Calculated properties

## Mg0.5Y0.5O0.91N0.23/1L-WS2 insulator-semiconductor interface
dielectric-dependent PBE0 results
remark: a learned potential made the glass; this method failed its lab check
calculated dielectric film band gap (Eg): 3.957 eV

## Ag2BaS2(0001) (P-3m1) on top of AgCl(111) (Fm-3m)
r2SCAN+rVV10 with HSE06 band edges results
valence band offset ΔEv (positive if lower in AgCl): 0.25 eV
conduction band offset ΔEc (positive if lower in AgCl): -0.12 eV

## sulfur occupying the nitrogen site at the boundary between the In0.25Ga0.75N layer and the underlying GaN(0001), 0.95×10¹⁴/cm²
DFT (r2SCAN) results
interface segregation energy with respect to a bulk-like site in GaN: -0.65 eV
interface segregation energy with respect to a bulk-like site in In0.25Ga0.75N: -0.18 eV

## I-42d ZnSnAs2(100) on P-4m2 InGaAs2(001) [zincblende (100)], fit 3
r2SCAN+rVV10 results
remark: not checked against measurements
valence band offset ΔEv (positive if lower in InGaAs2): 0.06 eV
conduction band offset ΔEc (positive if lower in InGaAs2): 0.10 eV

## TiAlN2(001) (P4/mmm) [rock salt (100)]/SrZrO3(010) (Pnma) stack
r2SCAN+rVV10 with HSE06 band edges results
remark: this method failed a lab check: a barrier's change between two metals on one substrate
electron Schottky barrier: 1.27 eV
hole Schottky barrier: 4.04 eV

## Mo(110) on top of TaC(001) (rock salt type)
r2SCAN+rVV10 results
ideal work of separation: 3.80 J m-2
work of adhesion (lesser of the work of separation and twice the metal surface energy): 3.80 J m-2
wetting angle: 83 °
interfacial distance: 1.64 Å

## P63/mmc Sr(0001) on P42/nmc HfO2(101)
r2SCAN+rVV10 results
remark: this method failed a lab check: work of separation
ideal work of separation: 0.91 J m-2

## film of CoGe2(110) (Cmce) on Zr2N2S(0001) (P6_3/mmc)
r2SCAN+rVV10 results
remark: this method failed a lab check: work of separation
ideal work of separation: 1.35 J m-2

## β-Ga2O3(001) covered by Nb5Sb4
r2SCAN with HSE06 band edges results
remark: this method failed its lab check
electron Schottky barrier: 0.39 eV
hole Schottky barrier: 3.80 eV

## film of TaN(10-11) (P-62m) on Cu3VSe4(110) (P-43m)
r2SCAN+rVV10 results
closest atomic contact across the interface: 1.88 Å
interface dipole Δ: -0.01 eV

## film of TiW(110) (Fd-3m) [bcc (110)] on SiGe(110) (F-43m)
r2SCAN+rVV10 results
remark: this method failed a lab check: work of separation
ideal work of separation: 3.45 J m-2

## film of BaZnF4(010) (Cmc2_1) on BaTiO3(11-20) (R3m)
r2SCAN+rVV10 results
ideal work of separation: 1.01 J m-2
closest atomic contact across the interface: 2.04 Å
interface dipole Δ: 0.14 eV

## SrMg2As2(0001) (P-3m1) on top of BaS(100) (Fm-3m)
r2SCAN+rVV10 with HSE06 band edges results
valence band offset ΔEv (positive if lower in BaS): 1.68 eV
conduction band offset ΔEc (positive if lower in BaS): 0.48 eV

## VCoSi on Si(110)
r2SCAN with HSE06 band edges results
remark: this method failed its lab check
electron Schottky barrier: 0.54 eV
hole Schottky barrier: 0.58 eV

## film of ZnPdF6(01-12) (R-3) on K2Se(111) (Fm-3m)
r2SCAN+rVV10 results
ideal work of separation: 2.83 J m-2
closest atomic contact across the interface: 2.46 Å
interface dipole Δ: 6.13 eV

## ZnO(000-1) covered by YIr2
DFT (r2SCAN) results
specific interfacial energy: -2.95 J m-2

## H as an interstitial at the interface of Pt(311) on GaN(10-10), 2.02×10¹⁴ per cm²
DFT (r2SCAN) results
remark: the contact is strongly strained; a lone dopant may differ; an idealized interface; this method failed its lab check on Si and Ge
energy of an interstitial in bulk GaN relative to the main interface site: 3.39 eV
energy at an interstitial site in the interface with respect to the main interfacial site: 0.00 eV
relative energy of an interstitial in bulk platinum (main interface site as zero): 1.70 eV
energy difference ΔE for Pt-site substitution in bulk-like Pt, measured from the main interface site: 1.65 eV

## amorphous Mg0.9Ba0.1O1 on monolayer MoS2
DFT (r2SCAN) results
remark: a learned potential made the glass; this method failed its lab check
density ρ of the insulating film: 3.277 g/cm3
ε_inf (insulator): 2.988

## P63/mmc WS2(0001) on Pmc21 AlGaN2(100) [wurtzite (11-20)]
r2SCAN+rVV10 with HSE06 band edges results
valence band offset ΔEv (positive if lower in AlGaN2): 1.42 eV
conduction band offset ΔEc (positive if lower in AlGaN2): -1.46 eV

## PtSi(101) (Pnma)/Cu2S(100) (P4_32_12) stack
r2SCAN+rVV10 with HSE06 band edges results
remark: this method failed a lab check: a barrier's change between two metals on one substrate
electron Schottky barrier: 0.62 eV
hole Schottky barrier: 0.70 eV

## film of MoO2(100) (P4_2/mnm) on BaTiO3(100) (Amm2)
r2SCAN+rVV10 results
closest atomic contact across the interface: 2.82 Å
interface dipole Δ: 2.95 eV

## film of Nb2AlC(0001) (P6_3/mmc) on SnO(001) (P4/nmm)
r2SCAN+rVV10 results
closest atomic contact across the interface: 2.78 Å
interface dipole Δ: 0.62 eV

## film of LaCu2(10-11) (P6/mmm) on FeAs2(010) (Pnnm)
r2SCAN+rVV10 results
remark: this method failed a lab check: work of separation
ideal work of separation: 2.34 J m-2

## Fm-3m NaCl(100) on Fd-3m CoAl2O4(100)
r2SCAN+rVV10 results
closest atomic contact across the interface: 2.13 Å
interface dipole Δ: -2.22 eV

## Fe(110) on top of KBr(110) (rock salt type)
r2SCAN+rVV10 with HSE06 band edges results
electron Schottky barrier: 1.94 eV

## Ti(10-11)/1L-PbI2 junction
r2SCAN+rVV10 results
remark: the sheet didn't stay whole
unrelaxed interfacial cleavage energy: 3.175 J m-2
interlayer distance: 2.11 Å
work function Φ of the contact: 4.212 eV
vacuum level shift on adding the 2D layer: 0.715 eV

## crystalline W3Mg in contact with ZrO2
DFT (r2SCAN) results
remark: a learned potential made the glass
Φm of the separated electrode: 4.453 eV
work of separation with slabs frozen at the interface geometry: 3.156 J m-2

## Ir3Hf in contact with Al2O3
r2SCAN with HSE06 band edges results
remark: a learned potential made the glass; doubtful
hole Schottky barrier: 3.764 eV

## BaSiN2(010) (Cmce) on top of CaF2(110) (Fm-3m)
r2SCAN+rVV10 with HSE06 band edges results
valence band offset ΔEv (positive if lower in CaF2): 5.83 eV
conduction band offset ΔEc (positive if lower in CaF2): 0.47 eV

## Ni4B3 on InGaAs2(001)
r2SCAN with HSE06 band edges results
remark: this method failed its lab check
electron Schottky barrier: 0.11 eV
hole Schottky barrier: 0.41 eV

## film of Nb3B2(100) (P4/mbm) on KH(100) (Fm-3m)
r2SCAN+rVV10 results
remark: this method failed a lab check: work of separation
ideal work of separation: 1.18 J m-2

## CdSe(0001) covered by Be
DFT (r2SCAN) results
specific interfacial energy: 1.28 J m-2